Relaxed structures from a DFT study of randomly placed Ti atoms on Cu sites in Cu (Fm-3m); 12.0 per 100 lattice sites

They can include metastable forms, forms that only their symmetry keeps from distorting, and reference structures, such as a clean host or a free molecule. Many lattices were held, and may come from another functional. Learned potentials proposed many of the starting structures, and made any amorphous part.

A periodic cell (183 Cu and 25 Ti atoms), relaxed in PBEsol with the lattice free:
208
Lattice="3.6129 -9.0793 9.0874 3.619 -7.239 -10.8829 12.6479 5.4374 -0.0116" pbc="T T T"
Cu 5.39 -7.222 -9.053
Cu 9.01 -3.602 -9.074
Cu 12.661 -3.633 -9.059
Cu 16.219 -3.628 -9.076
Cu 14.417 -1.796 -9.079
Ti 7.267 -5.489 -9.049
Cu 10.821 -5.456 -9.044
Ti 5.42 -9.063 -7.26
Cu 9.027 -9.101 -7.26
Cu 3.533 -7.223 -7.285
Cu 16.201 -5.483 -7.256
Cu 14.463 -3.643 -7.27
Cu 14.443 0.054 -7.322
Cu 7.305 -7.297 -7.243
Cu 10.859 -7.271 -7.247
Cu 9.08 -5.468 -7.211
Cu 12.684 -5.465 -7.217
Cu 5.414 -5.429 -7.209
Cu 7.26 -3.591 -7.216
Ti 10.846 -3.637 -7.214
Cu 12.726 -1.789 -7.227
Cu 9.054 -10.876 -5.451
Cu 10.845 -9.058 -5.476
Cu 9.066 -7.281 -5.471
Cu 12.633 -7.283 -5.455
Cu 3.519 -5.437 -5.471
Cu 7.296 -5.424 -5.503
Cu 5.388 -3.624 -5.481
Cu 10.895 -1.803 -5.46
Cu 12.68 -0.005 -5.473
Ti 5.435 -10.88 -5.421
Cu 7.314 -9.089 -5.373
Ti 5.418 -7.29 -5.412
Cu 16.208 -7.282 -5.443
Cu 10.866 -5.495 -5.431
Cu 14.435 -5.479 -5.433
Cu 16.166 -3.658 -5.419
Cu 9.052 -3.624 -5.39
Cu 12.731 -3.639 -5.445
Cu 7.199 -1.818 -5.403
Cu 14.469 -1.791 -5.444
Cu 14.413 -7.271 -3.662
Ti 5.405 -5.491 -3.691
Cu 9.084 -5.496 -3.678
Cu 12.627 -5.48 -3.653
Cu 7.24 -3.654 -3.683
Cu 10.924 -3.658 -3.707
Cu 3.575 -3.603 -3.656
Cu 5.33 -1.812 -3.692
Cu 9.137 -1.821 -3.683
Cu 12.651 -1.817 -3.664
Cu 7.199 0.048 -3.713
Cu 10.945 0.039 -3.679
Cu 9.084 -12.654 -3.601
Cu 7.281 -10.898 -3.615
Cu 10.849 -10.845 -3.65
Cu 14.392 -10.825 -3.575
Cu 5.381 -9.078 -3.59
Cu 9.117 -9.056 -3.641
Cu 12.614 -9.055 -3.642
Cu 16.239 -8.986 -3.629
Cu 3.509 -7.295 -3.558
Cu 10.853 -7.291 -3.63
Cu 7.336 -7.249 -3.628
Cu 18.063 -7.229 -3.637
Cu 16.205 -5.485 -3.615
Cu 14.405 -3.645 -3.624
Cu 14.425 -0.009 -3.612
Cu 12.668 1.834 -3.606
Cu 16.266 -10.836 -1.896
Ti 7.214 -1.768 -1.892
Ti 9.085 0.059 -1.883
Cu 9.003 -14.483 -1.803
Ti 14.431 -12.753 -1.838
Cu 10.882 -12.665 -1.815
Cu 7.232 -12.598 -1.829
Cu 5.384 -10.905 -1.815
Cu 9.106 -10.831 -1.829
Cu 12.608 -10.808 -1.806
Cu 10.833 -9.062 -1.782
Ti 18.136 -9.053 -1.808
Ti 7.237 -9.047 -1.815
Cu 14.45 -9 -1.847
Cu 12.619 -7.322 -1.8
Cu 5.407 -7.241 -1.823
Cu 9.107 -7.227 -1.779
Cu 16.257 -7.24 -1.781
Cu 7.265 -5.508 -1.777
Cu 10.921 -5.503 -1.815
Cu 3.513 -5.443 -1.797
Ti 14.374 -5.447 -1.776
Ti 5.41 -3.654 -1.755
Ti 9.088 -3.717 -1.835
Cu 16.252 -3.66 -1.833
Cu 1.819 -3.62 -1.798
Cu 12.575 -3.628 -1.804
Cu 14.356 -1.869 -1.81
Cu 3.57 -1.825 -1.79
Cu 10.893 -1.803 -1.83
Cu 5.322 -0.052 -1.802
Cu 12.665 0.005 -1.808
Cu 10.921 1.826 -1.833
Cu 12.72 3.618 -1.797
Cu 5.385 1.75 -0.052
Cu 7.255 -14.488 0.049
Ti 9.033 -12.62 -0.03
Cu 10.897 -10.852 0.032
Cu 7.211 -10.837 0.023
Ti 14.514 -10.76 -0.012
Cu 5.408 -9.055 -0.004
Cu 9.065 -9.068 0.018
Cu 16.309 -8.985 0.002
Ti 3.564 -7.27 -0.012
Cu 14.444 -7.285 0.021
Cu 7.237 -7.238 0.035
Cu 18.12 -7.187 0.029
Cu 5.423 -5.485 0.019
Cu 16.269 -5.414 0.004
Cu 14.392 -3.635 0.034
Cu 12.624 -1.82 0.03
Cu 3.599 -0.059 0.022
Cu 0.058 -0.004 0.017
Cu 7.192 0.013 0.049
Cu 10.918 0.041 0.022
Cu 14.394 -0.017 0.01
Cu 9.047 1.756 0.039
Cu 12.688 1.817 0.013
Ti 10.836 3.642 -0.031
Cu 12.623 -9.005 0.054
Cu 10.827 -7.244 0.057
Cu 9.072 -5.469 0.066
Cu 12.608 -5.476 0.053
Cu 3.558 -3.657 0.059
Cu 7.256 -3.684 0.07
Cu 10.892 -3.676 0.061
Cu 1.807 -1.839 0.066
Cu 5.415 -1.814 0.055
Ti 9.094 -1.808 0.114
Cu 7.227 -12.673 1.85
Cu 9.038 -10.858 1.841
Cu 5.411 -10.826 1.808
Cu 7.236 -9.06 1.772
Cu 10.817 -9.082 1.819
Cu 5.412 -7.279 1.823
Cu 9.009 -7.27 1.831
Cu 12.683 -7.242 1.81
Cu 16.248 -7.211 1.77
Cu 7.199 -5.458 1.818
Cu 3.611 -5.435 1.818
Cu 14.469 -5.427 1.775
Cu 5.416 -3.665 1.788
Cu 9.054 -3.68 1.834
Cu 12.66 -3.622 1.848
Cu 16.252 -3.634 1.828
Cu 7.203 -1.85 1.85
Cu 3.633 -1.825 1.797
Cu 14.424 -1.808 1.837
Cu 5.467 -0.04 1.847
Cu 12.65 0.006 1.834
Cu 10.84 1.781 1.838
Cu 12.626 -10.872 1.859
Cu 14.52 -9.048 1.857
Cu 10.847 -5.451 1.877
Cu 1.78 -3.672 1.854
Cu 10.913 -1.789 1.874
Cu 9.035 0.037 1.867
Cu 10.814 -7.254 3.538
Cu 7.212 -10.847 3.6
Cu 5.435 -9.069 3.602
Cu 9.013 -9.082 3.597
Ti 12.673 -9.044 3.632
Cu 7.196 -7.287 3.585
Cu 3.64 -7.229 3.603
Cu 14.531 -7.21 3.623
Ti 18.008 -7.212 3.628
Cu 5.448 -5.462 3.611
Cu 8.945 -5.441 3.585
Cu 12.714 -5.447 3.576
Cu 16.239 -5.403 3.614
Cu 3.677 -3.665 3.615
Cu 7.2 -3.628 3.606
Cu 10.843 -3.594 3.57
Cu 14.463 -3.586 3.61
Cu 9.02 -1.837 3.576
Cu 14.479 -0.004 3.612
Cu 12.673 -1.775 3.652
Cu 10.825 -0.053 3.655
Cu 7.161 -9.109 5.444
Cu 5.501 -7.237 5.444
Cu 12.675 -7.196 5.384
Cu 3.702 -5.47 5.432
Cu 7.212 -5.4 5.426
Ti 10.79 -5.429 5.388
Cu 8.991 -3.606 5.411
Ti 16.29 -3.599 5.447
Cu 10.773 -1.855 5.424
Cu 14.487 -1.732 5.449
Cu 5.426 -10.882 5.484
Ti 8.978 -7.282 5.459
Cu 14.485 -5.458 5.455
Ti 12.656 -3.621 5.483
Cu 5.437 -9.065 7.319
Cu 7.159 -7.265 7.322
Cu 10.801 -7.338 7.261
Cu 3.678 -7.185 7.253
Cu 12.657 -5.525 7.251
Cu 8.952 -5.422 7.257
Cu 14.51 -3.606 7.26

A periodic cell (183 Cu and 25 Ti atoms), relaxed in PBEsol with the lattice free:
208
Lattice="3.6271 -7.2732 -10.8772 -10.8429 3.6334 -7.2366 7.2316 10.8968 -3.6246" pbc="T T T"
Cu -1.804 3.658 -19.977
Cu 0.006 5.43 -19.949
Cu -1.877 1.842 -18.201
Cu -3.598 3.638 -18.15
Cu -5.351 -1.748 -18.139
Cu -3.561 0.001 -18.122
Cu -0.025 3.665 -18.139
Cu -1.813 5.405 -18.115
Cu 1.796 5.436 -18.141
Cu 5.395 5.46 -18.089
Cu 0.037 7.25 -18.118
Cu -0.009 5.438 -16.356
Cu -1.791 7.236 -16.356
Cu -5.426 -3.642 -16.268
Cu -7.174 -1.787 -16.266
Cu -3.65 -1.809 -16.292
Cu -1.857 -0.065 -16.298
Cu -5.354 0.004 -16.298
Cu -3.546 1.801 -16.285
Ti -0.121 1.81 -16.349
Cu 3.665 1.805 -16.337
Cu 1.811 3.603 -16.325
Cu 5.433 3.644 -16.275
Cu -1.888 3.676 -16.301
Ti 3.569 5.444 -16.275
Cu -3.609 5.483 -16.296
Cu 1.772 7.271 -16.29
Cu 0.007 9.067 -16.328
Cu -0.008 -3.676 -14.466
Cu -3.643 -3.624 -14.488
Cu -1.85 -1.858 -14.472
Cu 1.822 -1.855 -14.491
Cu -5.42 -1.814 -14.473
Cu -7.174 0.022 -14.509
Cu -3.614 -0.039 -14.464
Cu -0.065 -0.033 -14.475
Cu 3.724 -0.028 -14.525
Cu -5.353 1.783 -14.505
Ti 1.853 1.802 -14.472
Cu 5.435 1.799 -14.527
Cu -3.609 3.639 -14.472
Cu 3.671 3.625 -14.471
Cu 7.243 3.654 -14.516
Cu 1.794 5.442 -14.489
Cu -5.347 5.473 -14.49
Cu -1.896 5.525 -14.48
Cu 5.475 5.472 -14.472
Cu -0.014 7.193 -14.522
Cu -3.615 7.339 -14.489
Cu 3.611 7.303 -14.496
Cu -1.718 9.004 -14.514
Cu 1.763 9.081 -14.52
Cu -1.879 1.796 -14.425
Ti -0.093 3.729 -14.419
Cu 3.658 5.443 -12.763
Cu -0.007 -5.427 -12.671
Cu -1.804 -3.656 -12.664
Cu 1.824 -3.678 -12.686
Cu -3.636 -1.865 -12.686
Ti 3.668 -1.86 -12.684
Ti 0.029 -1.843 -12.654
Cu 1.864 -0.058 -12.701
Cu -8.916 0.035 -12.695
Cu -5.429 -0.019 -12.696
Cu -1.88 -0.031 -12.673
Cu 5.462 -0.021 -12.669
Cu -7.188 1.805 -12.68
Cu -3.668 1.794 -12.651
Cu -0.055 1.761 -12.701
Cu 3.74 1.763 -12.667
Cu 7.219 1.79 -12.708
Cu -5.365 3.626 -12.659
Cu 5.48 3.589 -12.735
Cu 1.853 3.688 -12.689
Cu -3.654 5.504 -12.694
Cu 7.237 5.474 -12.675
Cu -5.393 7.318 -12.672
Cu -1.818 7.264 -12.674
Ti 1.79 7.267 -12.663
Cu 5.414 7.329 -12.723
Cu -3.56 9.04 -12.652
Cu -0.056 9.069 -12.69
Cu -1.784 10.886 -12.656
Cu -1.923 3.645 -12.622
Ti 9.025 3.672 -12.618
Cu -0.059 5.501 -12.59
Ti 1.834 1.771 -10.951
Cu -0.034 3.617 -10.982
Cu 1.82 -5.401 -10.868
Cu 3.669 -3.679 -10.868
Cu -1.84 -1.82 -10.877
Cu -3.655 -0.059 -10.895
Cu -7.239 -0.035 -10.871
Cu -0.03 -0.016 -10.892
Cu -5.441 1.768 -10.902
Cu -1.851 1.784 -10.913
Cu 5.467 1.809 -10.858
Cu -8.984 1.855 -10.87
Cu -7.142 3.626 -10.887
Cu -3.662 3.644 -10.865
Cu 3.673 3.592 -10.912
Cu 7.208 3.586 -10.863
Cu 1.912 5.415 -10.896
Ti 5.406 5.425 -10.884
Cu -5.401 5.482 -10.88
Cu -1.917 5.483 -10.893
Cu -0.067 7.326 -10.857
Cu 3.689 7.335 -10.909
Ti 7.247 7.332 -10.85
Cu 1.781 9.15 -10.897
Cu 0.015 -3.625 -10.821
Cu 1.861 -1.833 -10.825
Cu 5.508 -1.843 -10.84
Cu 3.713 -0.034 -10.825
Cu 9.07 5.482 -10.834
Cu -3.616 7.291 -10.828
Cu -5.391 9.062 -10.781
Cu -1.824 9.089 -10.832
Cu -3.545 10.883 -10.823
Cu -0.009 10.866 -10.833
Cu -1.75 12.661 -10.849
Cu 1.871 -3.638 -9.069
Cu 3.709 -1.861 -9.091
Cu -3.641 -1.782 -9.073
Cu 0.018 -1.768 -9.091
Cu -5.487 -0.051 -9.094
Cu -1.827 -0.058 -9.068
Cu 1.853 -0.044 -9.071
Cu 5.528 -0.002 -9.083
Cu -7.22 1.768 -9.087
Ti -3.669 1.778 -9.056
Ti -0.015 1.846 -9.072
Cu 3.657 1.823 -9.069
Cu -8.948 3.628 -9.087
Cu -5.436 3.637 -9.086
Cu -1.881 3.633 -9.107
Cu 1.861 3.644 -9.07
Cu -3.658 5.445 -9.078
Ti -0.018 5.426 -9.144
Cu 7.28 5.369 -9.094
Cu -7.145 5.487 -9.055
Ti 1.879 7.329 -9.115
Cu 3.613 9.178 -9.073
Cu 5.409 3.586 -9.03
Cu 3.61 5.41 -9.025
Cu -5.421 7.265 -9.044
Cu -1.857 7.285 -9.01
Cu 5.391 7.284 -9.027
Cu -0.036 9.05 -9.04
Cu -3.623 9.119 -9.001
Cu -1.793 10.891 -9.012
Cu 1.74 10.855 -9.012
Cu -0.009 12.682 -8.992
Cu 1.883 -1.814 -7.287
Cu -3.661 -0.034 -7.262
Ti 3.714 -0.002 -7.272
Ti -10.763 3.663 -7.279
Cu -1.9 5.412 -7.271
Cu 5.4 5.429 -7.285
Cu 0.048 7.23 -7.265
Ti 7.333 7.185 -7.331
Cu -3.676 7.253 -7.286
Cu -1.807 -1.77 -7.233
Cu 0.044 -0.026 -7.247
Cu -5.488 1.754 -7.234
Cu -1.854 1.787 -7.247
Cu 1.843 1.796 -7.239
Ti -7.223 3.634 -7.228
Cu 3.625 3.596 -7.237
Cu -3.682 3.654 -7.236
Cu -5.417 5.461 -7.217
Cu 1.86 5.456 -7.224
Cu 3.659 7.286 -7.218
Cu -1.798 9.086 -7.233
Cu 1.85 9.106 -7.214
Ti 5.411 9.184 -7.25
Cu 0.007 10.861 -7.224
Cu 3.553 10.951 -7.185
Ti -0.053 3.62 -7.144
Cu -1.771 0.027 -5.473
Ti -3.66 1.777 -5.453
Ti -1.818 7.157 -5.471
Cu 1.845 7.263 -5.471
Cu 0.073 -1.749 -5.415
Cu 1.859 -0.014 -5.442
Cu -0.008 1.752 -5.439
Cu 3.717 1.842 -5.446
Cu -5.475 3.631 -5.368
Cu 1.876 3.612 -5.44
Cu -1.882 3.66 -5.368
Cu -3.708 5.423 -5.39
Cu 0.067 5.448 -5.414
Cu 3.621 5.412 -5.437
Ti 5.451 7.212 -5.351
Cu 3.601 9.092 -5.379
Cu 7.287 9.068 -5.434
Cu 5.401 10.949 -5.388
Cu 0.003 3.611 -3.697
Cu 1.847 5.407 -3.665
Cu 0.056 0.017 -3.568
Cu -1.785 1.773 -3.603
Ti 1.889 1.838 -3.634
Cu 3.688 3.668 -3.625
Cu 3.56 7.239 -3.599
Cu 5.417 9.116 -3.626
Cu 0.029 1.871 -1.835
Cu 1.87 3.646 -1.808
Cu 3.582 5.452 -1.841

A periodic cell (183 Cu and 25 Ti atoms), relaxed in PBEsol with the lattice free:
208
Lattice="-0.0022 7.2554 10.8608 0.0028 -10.8624 7.2268 14.538 -0.0039 -0.0003" pbc="T T T"
Cu 3.662 -0.035 0.021
Cu 3.706 -1.815 1.787
Ti 7.272 -1.759 1.833
Ti 10.868 -1.724 1.783
Cu 14.514 -1.697 1.778
Cu 1.832 0.004 1.8
Cu 5.452 0.028 1.823
Cu 12.708 0.042 1.822
Cu 9.078 0.084 1.809
Ti 0.042 -3.566 3.485
Cu 1.896 -1.776 3.534
Cu 5.466 -5.4 3.646
Cu 3.625 -3.611 3.586
Cu 10.914 -3.6 3.621
Cu 5.415 -1.783 3.648
Cu 12.7 -1.773 3.614
Cu 0.014 -0.005 3.614
Cu 3.662 -0.001 3.609
Cu 7.261 0.087 3.634
Cu 12.703 1.801 3.626
Cu 9.086 -5.485 3.695
Cu 7.248 -3.626 3.692
Cu 9.094 -1.745 3.659
Cu 10.886 0.074 3.672
Cu 1.816 1.766 3.666
Cu 5.471 1.776 3.657
Cu 9.082 1.818 3.652
Cu 1.847 -7.31 5.411
Cu 9.083 -7.295 5.424
Cu 12.648 -7.292 5.38
Cu 7.277 -5.478 5.415
Ti 0.118 -5.365 5.416
Cu 3.629 -5.416 5.422
Cu 5.388 -3.598 5.378
Cu 9.115 -3.606 5.361
Cu 1.925 -3.541 5.438
Cu 3.641 -1.756 5.444
Cu 7.259 -1.758 5.363
Cu 10.912 -1.778 5.397
Cu 1.851 -0.025 5.392
Cu 5.474 0.004 5.439
Cu 9.064 0.048 5.43
Cu 12.709 0.028 5.407
Cu 3.68 1.786 5.401
Cu 14.497 1.778 5.414
Cu 1.78 3.594 5.384
Cu 5.517 3.623 5.431
Cu 5.512 -7.261 5.462
Cu 10.869 -5.457 5.452
Cu 12.662 -3.588 5.484
Ti 0.016 -1.821 5.471
Cu 7.267 1.817 5.494
Cu 10.894 1.876 5.452
Cu 9.074 3.605 5.47
Cu 3.623 -7.272 7.14
Cu 7.252 -10.812 7.202
Cu 14.531 -10.822 7.21
Cu 1.837 -9.096 7.222
Cu 5.45 -9.101 7.191
Cu 9.082 -9.067 7.205
Cu 12.673 -9.122 7.216
Cu 7.307 -7.274 7.215
Cu 10.92 -7.305 7.223
Ti 14.437 -7.273 7.217
Cu 9.104 -5.473 7.186
Cu 5.427 -5.445 7.174
Cu 12.642 -5.415 7.183
Cu 3.689 -3.583 7.223
Ti 7.256 -3.612 7.156
Cu 10.835 -3.579 7.195
Cu 5.465 -1.782 7.199
Cu 9.069 -1.781 7.178
Cu 3.704 0.027 7.239
Cu 7.282 -0.021 7.224
Ti 10.924 0.029 7.232
Cu 5.46 1.789 7.244
Cu 9.061 1.852 7.249
Cu 12.741 1.887 7.222
Cu 0.03 3.654 7.213
Ti 3.651 3.665 7.22
Cu 1.913 -5.4 7.267
Cu 0.036 -3.628 7.299
Cu 12.697 -1.828 7.284
Cu 1.863 -1.716 7.272
Cu 14.465 0.005 7.275
Ti 1.809 1.726 7.257
Cu 7.239 3.628 7.258
Cu 10.89 3.63 7.274
Cu 3.634 -9.131 9.048
Cu 10.918 -9.078 9.028
Cu 7.257 -9.045 9.016
Ti 5.362 -7.282 9.033
Cu 3.719 -5.352 9.045
Cu 14.468 -5.424 9.035
Cu 1.834 -3.618 8.997
Cu 9.067 -3.593 9.044
Cu 12.71 -3.635 9.006
Cu 0.027 -1.791 9.019
Cu 7.232 -1.798 9.03
Cu 10.857 -1.843 9.015
Cu 5.513 0.044 9.048
Cu 9.039 0.004 9
Cu 7.27 1.825 9.014
Cu 10.901 1.852 9.049
Cu 5.497 3.622 9.042
Cu 14.511 5.387 9.044
Cu 3.682 5.473 9.041
Cu 0.008 -9.088 9.058
Cu 9.11 -7.343 9.051
Cu 12.701 -7.286 9.083
Ti 1.903 -7.245 9.067
Ti 7.37 -5.499 9.105
Ti 10.853 -5.448 9.051
Cu 5.503 -3.636 9.053
Ti 3.698 -1.784 9.08
Cu 12.692 0.021 9.066
Cu 3.662 1.792 9.089
Cu 9.064 3.626 9.066
Cu 1.835 3.726 9.089
Cu 12.662 3.67 9.078
Cu 7.266 5.442 9.06
Cu 10.868 5.445 9.089
Cu 1.813 -0.012 9.17
Ti 14.467 1.914 9.152
Cu 14.514 -7.263 10.838
Cu 14.519 -3.607 10.829
Ti 12.656 -1.842 10.824
Cu 10.866 0.039 10.825
Cu 14.484 -0.039 10.843
Cu 9.038 1.773 10.78
Cu 1.872 1.894 10.817
Cu 7.235 3.603 10.832
Cu 10.873 3.617 10.834
Cu 3.707 3.673 10.804
Cu 5.464 5.459 10.828
Cu 9.044 5.466 10.813
Cu 12.719 5.502 10.822
Cu 7.293 -7.309 10.897
Cu 10.903 -7.284 10.865
Ti 1.856 -5.365 10.886
Cu 5.445 -5.438 10.912
Cu 12.733 -5.434 10.866
Cu 10.871 -3.663 10.903
Cu 3.716 -3.595 10.885
Cu 7.254 -3.62 10.871
Cu 1.795 -1.91 10.851
Cu 5.546 -1.79 10.885
Ti 9.061 -1.789 10.87
Cu 3.711 0.011 10.897
Cu 7.249 0.053 10.854
Cu 5.463 1.841 10.857
Cu 12.647 1.827 10.92
Cu 1.824 5.46 10.906
Cu 3.666 -7.261 10.961
Cu 9.102 -5.468 10.957
Cu 14.507 3.725 10.955
Cu 3.674 -1.846 12.63
Ti 1.788 0.01 12.565
Cu 12.729 -0.026 12.646
Cu 3.7 1.847 12.647
Cu 10.841 1.758 12.639
Cu 14.518 1.82 12.583
Cu 1.914 3.627 12.578
Cu 12.632 3.666 12.608
Cu 12.73 -7.239 12.652
Cu 10.924 -5.504 12.663
Cu 3.687 -5.358 12.7
Cu 7.276 -5.449 12.669
Cu 14.502 -5.414 12.665
Cu 9.046 -3.657 12.682
Cu 12.703 -3.675 12.66
Cu 1.818 -3.574 12.729
Cu 5.522 -3.608 12.677
Cu 14.502 -1.867 12.683
Cu 7.269 -1.793 12.703
Cu 10.867 -1.774 12.675
Cu 5.474 -0.014 12.652
Cu 9.017 0.073 12.686
Cu 7.203 1.815 12.7
Ti 9.058 3.533 12.681
Cu 5.471 3.635 12.682
Cu 1.799 -5.435 14.402
Cu 14.473 -3.656 14.449
Cu 12.71 -1.783 14.438
Cu 10.833 -0.038 14.448
Cu 1.887 1.808 14.414
Ti 12.636 1.811 14.448
Cu 9.074 -5.492 14.486
Cu 12.702 -5.481 14.504
Cu 5.512 -5.401 14.471
Cu 3.693 -3.608 14.454
Cu 7.322 -3.646 14.472
Ti 10.879 -3.644 14.463
Cu 5.516 -1.861 14.488
Cu 1.829 -1.803 14.468
Cu 9.033 -1.785 14.469
Cu 0.028 0.019 14.463
Ti 3.733 -0.038 14.496
Cu 7.225 0.022 14.47
Ti 1.809 -3.665 16.24
Cu 10.879 -1.794 16.246
Cu 14.503 -1.808 16.208
Cu 5.487 -3.633 16.255
Cu 9.038 -3.602 16.275
Cu 12.741 -3.605 16.264
Cu 3.683 -1.868 16.301
Cu 7.268 -1.796 16.254
Cu 10.869 -3.567 18.012
